Simulation summary

According to harmonic transition-state theory on r²SCAN+rVV10//rev-vdW-DF2, the reaction CH3C(O)CHC(CH2)O* + O* → CH2C(O)CHC(CH2)O* + OH* on the Mo(321) surface (remark: the same calculation in rev-vdW-DF2 missed its lab check on barriers) has a log10 of the forward rate coefficient in s⁻¹ per surface site at 200 °C, for unit coverages of the reactants of -1.9, a log10 of the forward rate coefficient in s⁻¹ per surface site at 300 °C, for unit coverages of the reactants of 0.7, a log10 of the forward rate coefficient in s⁻¹ per surface site at 400 °C, for unit coverages of the reactants of 2.5 and a log10 of the reverse rate coefficient in s⁻¹ per surface site at 300 °C, for unit coverages of the reacting species of 4.0. At the harmonic transition-state theory on optB88-vdW//rev-vdW-DF2 level, the reaction Si3H8* → SiH3SiHSiH3* + H* on Ni-terminated δ-Ni2Si(100) (axes b < a < c) (remark: the same calculation in rev-vdW-DF2 missed its lab check on barriers; an adsorbate has partly split; the barrier may be too low, as DFT didn't follow the whole path; it probably has a faster way to split) shows a log10 of the forward rate constant in s⁻¹ at 200 °C of 8.9, a log10 of the forward rate constant in s⁻¹ at 300 °C of 9.8 and a log10 of the forward rate constant in s⁻¹ at 400 °C of 10.4.